Calculated properties

| Crystal | Space group | Functional | E_f [eV atom⁻¹] |
|---|---|---|---|
| Zn3S2Se | P3m1 | SevenNet-l3i5 (machine-learned potential) | -0.8 |
| PtRh₄Al₅ | No. 83 | PET-OMat-S (machine-learned potential) | -1.0 |